Formula	Symmetry	System	Functional	Result
HfVSi	P-62m	-	GGA-PBEsol	net magnetic moment μ 0.15 μ_B/atom
C7H7IN2S	P-1	at 2 GPa	rVV10	volume per atom 11.0 Å³/atom